Simulation summary

Q: What does BEEF-vdW give for a neutral Ti-on-Ru antisite in Ti₂RuPt₅ (Pbam) (32-atom supercell, referenced to the pure elements) (remark: doubtful: it includes the strain energy of another functional's geometry)?
A: The energy of formation is -0.5 eV.

Task: estimate the DFT-HSE06 result for a neutral vanadium-on-Ru antisite in TiV₂Ru (F4̄3m) (32-atom supercell, referenced to the pure elements) (remark: doubtful: it includes the strain energy of another functional's geometry).
Answer: energy of formation 1.3 eV

Q: What does PET-OMat-S (machine-learned potential) give for a neutral Y-on-In antisite in Y2InP (R-3m) (28-atom cell, from the pure elements)?
A: The energy of formation is 1.5 eV.

Q: What does r²SCAN+D3(BJ) give for a neutral Sc vacancy (6-fold site) in Sc2ZnO4 (R3m) (28-atom cell, from the pure elements)?
A: The energy of formation is 13.8 eV.